First-principles data

NaCaIrH$_6$ (sodium calcium iridium hydride) (F$\bar{4}$3m), neutral interstitial H, calculated in a cell of 72 atoms by DFT-HSE06 (remark: doubtful) => net μ$_{spin}$ per cell 0.250 μ_B, largest local spin magnetic moment μ$_{spin}$ 0.026 μ_B
Ge$_2$PtS$_2$Te$_2$, sheet by DFT-r2SCAN => unit-cell parameter a 3.702 Å, b 11.48 Å, geometric thickness (center to center of the outermost atoms) 5.985 Å
RbKMgH$_4$ (rubidium potassium magnesium hydride) (I4mm), neutral K antisite on the Rb site, calculated in a cell of 63 atoms by DD-PBE0 => computed width of the largest electronic gap close to E$_F$ 5.718 eV, computed E$_{LUMO}$ − E$_{HOMO}$ 5.718 eV
ordered InP$_{0.5}$As$_{0.5}$ (P3m1), neutral missing As atom (site 1 of 4), calculated in a cell of 48 atoms by DFT-r2SCAN (remark: doubtful: the moment doesn't fit the electron count, so bands are partly filled on this k-mesh) => computed width of the largest electronic gap close to E$_F$ 0.237 eV, computed E$_{LUMO}$ − E$_{HOMO}$ 0.000 eV